We ran optB88-vdW//r2SCAN+rVV10 on the reaction [C2F3O2]* + HfCp(NMe2)3 → NMe2* + [C2F3O2]Hf(C5H5)(NMe2)2* (HfCp(NMe2)3 = (cyclopentadienyl)tris(dimethylamido)hafnium) at a full inhibitor layer of CF3COOH (bound by CF3COOH + OH* → C2O2F3* + H2O; 4.2 per nm²) on amorphous HfO2 with 6.7 OH/nm² (surface cell area 1.19 nm²) (remark: not checked against measurements; an unconfirmed saddle; one patch of a glass that a learned potential made) and found that its TS energy relative to separated reactants is 0.30 eV and its activation energy Ea referenced to the adsorbed state is 1.30 eV.
We ran rev-vdW-DF2//r2SCAN+rVV10 on the reaction H(g) → H(surface) on initially bare InP(110), after adsorbing 5.4 H per nm² (1.47 nm² cell) (remark: r2SCAN+rVV10 missed its lab check on metals) and found that its ΔEr averaged over coverage from 0 to this value is -2.60 eV.
When adsorbed SiH2Cl2 on rutile TiO2(110) after fluorination to 5.2 terminal plus 5.2 bridging F per nm² (undissociated, 0.87 molecules/nm²) is calculated with r2SCAN+rVV10 (remark: the surface is metastable, as it has a lower form; at best metastable, as a reacted form is lower in r2SCAN+rVV10), the smallest interatomic distance between non-bonded adsorbate Cl and surface Ti atoms is 4.20 Å, the maximum change in Si–Cl bond length upon adsorption is 0.005 Å and the maximum change in Si–H bond length upon adsorption is -0.001 Å.
When the etch step (*Si)2(*SiCl)SiCl → the surface without it + SiCl2(g) (SiCl2 leaving, with its neighbour's Cl; biaxially strained by -2%) on (2×1) Si(100) with one chlorine atom chemisorbed on each atom of the surface dimers (cell area 1.14 nm²) is calculated with RPBE//r2SCAN+rVV10 (remark: not checked against measurements; for the first to leave a perfect terrace; the product is barely a minimum), the reaction energy (to the adsorbed products, before desorption) is 3.68 eV.
We ran RPBE//rev-vdW-DF2 on the reaction 2 Ni(Me-amd)2(g) + SiH4(g) → Ni2Si(s) + 4 CH3CHNCH3(g) + 4 HCN(g) + 4 H2(g) (Me-amd: N,N'-dimethylacetamidinate) (remark: this method missed its lab check, putting depositions too far uphill) and found that its reaction energy (electronic) is 2.29 eV, its reaction free energy at 200 °C with each gas at 1 bar is -4.90 eV, its reaction free energy at 300 °C with each gas at 1 bar is -6.18 eV and its reaction free energy at 400 °C with each gas at 1 bar is -7.47 eV.
When cyclohexa-1,3-diene on the Ru(0001) surface (1.02 nm² cell, chd: 1,3-cyclohexadiene) is calculated with optB88-vdW//rev-vdW-DF2 (remark: not checked against measurements; a forced packing, past saturation), the average binding energy per adsorbate at 3.9 per nm², with negative meaning bound is -1.16 eV and the average binding energy per adsorbate at 4.9 per nm², with negative meaning bound is -0.30 eV.
We ran HSE06 ΔSCF on r2SCAN geometries on interstitial Al in alpha-Al2O3 [R-3c] (charge -1, atom: O with 4 Al at 1.82 to 1.95 Å and 2 O at 2.32 to 2.38 Å, 1.9 Å from the defect) (remark: such values missed their lab check) and found that its O 1s core-electron binding energy shift (ΔCEBE) relative to the pristine lattice is -1.38 eV.
When an As–F defect pair (As(Si)–F(O)) in low quartz (silicon dioxide) (charge +1, spin 1/2, about C1 symmetry, nucleus: O with 2 Si at 1.64 Å, 2.59 Å from the atom with the most spin) is calculated with r2SCAN on HSE06 geometries (remark: this charge is never the stable one), the Voronoi atomic spin population ρ is 0.120 electrons.